Calculated properties

Crystal; Space group; Case; Functional; Substitutional energy [eV]
PdSbTe; P213; Pt at the Pd position, 1 in 8; PBE; -0.15